First-principles data

AgLuF₄ (#174) / an optimally tuned hybrid with spin-orbit coupling / theoretical energy gap 7.1 eV
Li4Pt2PbSi (I-42d) / DFT (r2SCAN) / theoretical energy gap 0.0 eV
Mg₄P₂Te (#166) / hybrid DFT (HSE06) / theoretical energy gap 1.7 eV
AlTlTe₂ (#140) / DFT-PBE / theoretical energy gap 0.7 eV